Simulation summary

AgPdY2 (space group Fm-3m, no. 225) by WC => ΔHf -0.62 eV per atom
TiHf2Ga (space group P4/mmm) by r2SCAN+SOC => ΔHf -0.27 eV per atom
Pt2SrB2C (space group I4/mmm, no. 139) by PET-OMat-S (machine-learned potential) => ΔHf -0.52 eV per atom
ordered Pt4Sn0.5Ge0.5 (space group C2/m, no. 12) by MACE-MPA-0 (machine-learned potential) => ΔHf -0.20 eV per atom
NiPtS4 (space group P2/m, no. 10) by vdW-DF-C09 (remark: doubtful: it relaxed to a cell whose proportions differ from the given one's by over 8%) => ΔHf -0.55 eV per atom
W3Ta (space group P4/mmm) by r²SCAN => ΔHf -0.09 eV per atom
GaAlCo3Sr (space group P63/mmc, no. 194) by SevenNet-0 (machine-learned potential) => ΔHf -0.20 eV per atom
CdLiCsS2 (space group P3m1, no. 156) by GGA-PBEsol => ΔHf -1.06 eV per atom
Al6GaAs7 (space group R3m, no. 160) by PBEsol+D3(BJ) => ΔHf -0.35 eV per atom
Sn2CuSrSi (space group I4mm, no. 107) by r²SCAN => ΔHf -0.29 eV per atom
Zn2CdCaTe4 (space group R3m, no. 160) by GGA-PBEsol => ΔHf -0.57 eV per atom
ZrC (space group P6/mmm, no. 191) by TM => ΔHf -0.25 eV per atom [experimental value: ZrC (Fm-3m): formation enthalpy -47.8 kcal/mol]
TaNi (space group P4/nmm) by DFT-LDA => ΔHf -0.25 eV per atom
SnZnCu2S2Se2 (space group Fmm2, no. 42) by r²SCAN => ΔHf -0.52 eV per atom
Ir2CoV3 (space group C2/m, no. 12) by AM05 (remark: doubtful: it includes the strain energy of another functional's geometry) => ΔHf -0.39 eV per atom
IrTi2Ge5 (space group C222, no. 21) by rSCAN => ΔHf -0.26 eV per atom